{"formula": "o-silicon monophosphide", "case": "conduction-band electrons", "xc": "HSE06 + SOC", "peak relaxation-time-normalized power factor at 300 K [×10¹⁰ W/(m K² s)]": 26, "peak relaxation-time-normalized power factor at 600 K [×10¹⁰ W/(m K² s)]": 62, "peak relaxation-time-normalized power factor at 900 K [×10¹⁰ W/(m K² s)]": 93}
{"formula": "monoclinic LaSiTe3", "sg": "P2_1/c", "xc": "r2SCAN and r2SCAN+rVV10", "clamped-ion dielectric permittivity ε(∞)": 9.36, "ionic dielectric constant": 6.04, "index of refraction (n)": 3.06, "Δn": 0.055, "sub-bandgap reflectance": 0.257, "electronic polarizability [Å³ per formula unit]": 28.2}
{"formula": "monoclinic Bi2O5Sr2", "sg": "P2_1/m", "case": "conduction-band electrons", "xc": "r2SCAN + SOC", "S (300 K, doping 1e+18 cm⁻³) [μV K⁻¹]": -594, "S (300 K, doping 1e+19 cm⁻³) [μV K⁻¹]": -397, "S (300 K, doping 1e+20 cm⁻³) [μV K⁻¹]": -210, "S (300 K, doping 1e+21 cm⁻³) [μV K⁻¹]": -56}
{"formula": "monoclinic C7Y4", "sg": "P2_1/c", "xc": "r2SCAN meta-GGA", "root mean square displacement (RMSD) of Y along the crystallographic a axis at 298 K [Å]": 0.071, "root-mean-square displacement of yttrium atoms along b at 298 K [Å]": 0.069, "Y c-axis RMS displacement at 298 K [Å]": 0.071, "root mean square displacement (RMSD) of C along the crystallographic a axis at 298 K [Å]": 0.082, "root-mean-square displacement of carbon atoms along b at 298 K [Å]": 0.084, "C c-axis RMS displacement at 298 K [Å]": 0.073}
{"formula": "Al10Si2O19", "sg": "Pm", "case": "holes", "xc": "r2SCAN + SOC", "remark": "The holes are so heavy that they may hop rather than move in bands, which the calculation assumes", "S (900 K, doping 1e+18 cm⁻³) [μV K⁻¹]": 805, "S (900 K, doping 1e+19 cm⁻³) [μV K⁻¹]": 607, "S (900 K, doping 1e+20 cm⁻³) [μV K⁻¹]": 408, "S (900 K, doping 1e+21 cm⁻³) [μV K⁻¹]": 200}
{"formula": "CuIn2PSe2", "sg": "I-4m2", "case": "electrons", "xc": "HSE06 + SOC", "peak relaxation-time-normalized power factor at 300 K [×10¹⁰ W/(m K² s)]": 1.1, "peak relaxation-time-normalized power factor at 600 K [×10¹⁰ W/(m K² s)]": 3.0, "peak relaxation-time-normalized power factor at 900 K [×10¹⁰ W/(m K² s)]": 5.6}
{"formula": "orthorhombic S3TeTl2", "sg": "Pnma", "xc": "r2SCAN+rVV10", "energy above the convex hull [meV atom⁻¹]": 0.0, "crystal binding energy relative to isolated atoms [eV atom⁻¹]": 3.02, "volumetric mass density [g/cm³]": 6.44, "DFT+SOC formation energy [eV atom⁻¹]": -0.229}
{"formula": "monoclinic silver plumbite", "sg": "C2/c", "case": "at 300 K", "xc": "r2SCAN meta-GGA", "size of cubic forces relative to harmonic forces in per cent for classical thermal motion": 23, "percent of heat-carrying phonon scattering due to four-phonon processes": 18, "percent of lattice heat conduction due to interband phonon tunneling": 7}